With r²SCAN+rVV10, we obtain for LiGa2AlAs2Te2 (Pmc21) a bulk modulus of 48 GPa.
Calculations on BClF<sub>8</sub> (Amm2) with r²SCAN+rVV10 yield a bulk modulus of 20 GPa.
Calculations on CaCoAl4As2 (R-3m) with r2SCAN yield a bulk modulus of 83 GPa.
With r2SCAN, we obtain for V<sub>3</sub>W (Fm-3m) a bulk modulus of 192 GPa.
Calculations on Mn<sub>2</sub>NiO<sub>4</sub> (P4<sub>1</sub>22) with r²SCAN+U yield a bulk modulus of 179 GPa. Measurements on Mn2NiO4 (Fd-3m) find a bulk modulus of 206 GPa.
With r²SCAN+U, we obtain for Ni<sub>2</sub>O<sub>3</sub> (R-3) a bulk modulus of 214 GPa.
Calculations on Cl<sub>6</sub>ErMgRb (P312) with r²SCAN+rVV10 yield a bulk modulus of 19 GPa.
With r2SCAN, we obtain for InN<sub>4</sub>Y<sub>3</sub> (I4/mmm) a bulk modulus of 168 GPa.
With r2SCAN, we obtain for W2FeB2 (Immm) a bulk modulus of 318 GPa.
Calculations on MgGa2SnAs4 (I-4) with r²SCAN+rVV10 yield a bulk modulus of 64 GPa.
Calculations on CuO<sub>8</sub>P<sub>2</sub>Sr<sub>2</sub> (C2/m) with r²SCAN+U yield a bulk modulus of 74 GPa.
With r2SCAN, we obtain for NbGe2 (P6222) a bulk modulus of 155 GPa.